DFT results

- Ti3AlC [Pm-3m], +2.25% uniaxial strain along [110]: optB88-vdW lowest ω_opt(Γ) (< 0 if imaginary) 201.6 1/cm